| crystal | system | method | remark | distance between the attacked Zn and the leaving O [Å] | distance between the attacked Zn and the O of the molecule [Å] | d(O_molecule–H_transferred) [Å] | internuclear distance r from the migrating H to the leaving-group O [Å] |
|---|---|---|---|---|---|---|---|
| vitreous InGaZnO4 | reaction Zn-O + CH3OH → Zn-OCH3 + H-O of one molecule with one Zn-O bond, at one 2.05 Å bond picked for a low transition state, with the attacked Zn bonded to 4 O, and the leaving O to 2 Ga and 2 Zn at angles of 99°, 113° and 126° to the bond, in the product | r2SCAN+rVV10 | a learned potential made the glass; other bonds change too; the molecule falls apart with no barrier | 3.06 | 1.88 | 1.54 | 1.01 |